Simulation summary

r2SCAN predicts that a crystalline Zr3AlC4/a-HfSiO4 stack (remark: a learned potential made the glass; this method failed its lab check) has an effective work function of the metal on the dielectric of 3.756 eV. r2SCAN gives a Re3Ag/a-Al2O3 stack (remark: a learned potential made the glass; this method failed a lab check: effective work function on HfO₂) an effective work function of the metal on the dielectric of 4.098 eV. r2SCAN predicts that a crystalline HfWC2/a-ZrO2 stack, interfacial oxygen 2 nm⁻² (remark: a learned potential made the glass; this method failed its lab check) has an effective work function of the metal on the dielectric of 4.427 eV. r2SCAN predicts that a crystalline AlOs/a-HfO2 stack, interfacial oxygen 7 nm⁻² (remark: a learned potential made the glass; this method failed its lab check) has an effective work function of the metal on the dielectric of 4.230 eV. r2SCAN predicts that a largely disordered BaIr/a-HfO2 stack, interfacial oxygen 4.5 nm⁻² (remark: a learned potential made the glass; this method failed its lab check) has an effective work function of the metal on the dielectric of 3.398 eV. r2SCAN predicts that a crystalline CrPd/a-HfO2 stack, interfacial oxygen 7 nm⁻² (remark: a learned potential made the glass; this method failed its lab check) has an effective work function of the metal on the dielectric of 5.248 eV. r2SCAN gives largely disordered Cd3Pt on amorphous HfO2 with 4.5 O/nm² between them (remark: a learned potential made the glass; this method failed its lab check) an effective work function of the metal on the dielectric of 4.802 eV. r2SCAN predicts that a largely disordered Zn3Hf/a-HfO2 stack, interfacial oxygen 4.5 nm⁻² (remark: a learned potential made the glass; this method failed its lab check) has an effective work function of the metal on the dielectric of 3.917 eV. r2SCAN gives a crystalline NbTa/a-ZrO2 stack (remark: a learned potential made the glass; this method failed its lab check) an effective work function of the metal on the dielectric of 3.605 eV. r2SCAN predicts that a crystalline HfTaC2/a-ZrO2 stack (remark: a learned potential made the glass; this method failed its lab check) has an effective work function of the metal on the dielectric of 3.867 eV. r2SCAN predicts that a Cr3Nb/a-Al2O3 stack (remark: a learned potential made the glass; this method failed a lab check: effective work function on HfO₂) has an effective work function of the metal on the dielectric of 3.978 eV. r2SCAN predicts that a crystalline PtTa/a-Al2O3 stack, interfacial oxygen 2 nm⁻² (remark: a learned potential made the glass; this method failed its lab check) has an effective work function of the metal on the dielectric of 4.447 eV. r2SCAN gives a crystalline Nb3Mo/a-Al2O3 stack (remark: a learned potential made the glass; this method failed its lab check) an effective work function of the metal on the dielectric of 4.143 eV. r2SCAN predicts that a crystalline NbScN2/a-ZrO2 stack, interfacial oxygen 7 nm⁻² (remark: a learned potential made the glass; this method failed its lab check) has an effective work function of the metal on the dielectric of 4.626 eV. r2SCAN predicts that a crystalline NbVC2/a-ZrO2 stack, interfacial oxygen 7 nm⁻² (remark: a learned potential made the glass; this method failed its lab check) has an effective work function of the metal on the dielectric of 4.102 eV. r2SCAN predicts that a crystalline Ta3ScN4/a-HfO2 stack, interfacial oxygen 7 nm⁻² (remark: a learned potential made the glass; this method failed its lab check) has an effective work function of the metal on the dielectric of 4.587 eV. r2SCAN predicts that a crystalline Ir3Ni/a-HfO2 stack, interfacial oxygen 2 nm⁻² (remark: a learned potential made the glass; this method failed its lab check) has an effective work function of the metal on the dielectric of 5.142 eV. r2SCAN predicts that Hf3Al on amorphous ZrO2 (remark: a learned potential made the glass; this method failed a lab check: effective work function on HfO₂) has an effective work function of the metal on the dielectric of 3.707 eV. r2SCAN predicts that Ir3Be on amorphous SiO2 (remark: a learned potential made the glass) has an effective work function of the metal on the dielectric of 4.596 eV, a work function of the metal surface exposed by separating the interface of 4.701 eV and an unrelaxed work of separation of 1.480 J m-2. r2SCAN gives a largely disordered ScTa/a-Al2O3 stack (remark: a learned potential made the glass; this method failed its lab check) an effective work function of the metal on the dielectric of 3.643 eV. r2SCAN gives crystalline Pt3Ta on amorphous Al2O3 with 7 O/nm² between them (remark: a learned potential made the glass; this method failed its lab check) an effective work function of the metal on the dielectric of 5.985 eV. r2SCAN gives a LuNb/a-Al2O3 stack (remark: a learned potential made the glass; this method failed a lab check: effective work function on HfO₂) an effective work function of the metal on the dielectric of 3.472 eV. r2SCAN gives a crystalline Sc3Zr/a-Al2O3 stack (remark: a learned potential made the glass; this method failed its lab check) an effective work function of the metal on the dielectric of 3.227 eV. r2SCAN predicts that crystalline CrW on amorphous Al2O3 with 7 O/nm² between them (remark: a learned potential made the glass; this method failed its lab check) has an effective work function of the metal on the dielectric of 4.935 eV.